Calculated properties

the reactant complex of the gas-phase protolysis WOF4 + PH3 → WO(PH2)F3 + HF, singlet by ωB97X-D3(BJ) → W-F distance (bond that the reaction breaks) 1.86 Å, W-F Mayer bond order (bond that the reaction breaks) 0.99, H-P distance (bond that the reaction breaks) 1.41 Å, H-P Mayer bond order (bond that the reaction breaks) 0.97, W-P distance (bond that the reaction forms) 2.85 Å, W-P Mayer bond order (bond that the reaction forms) 0.31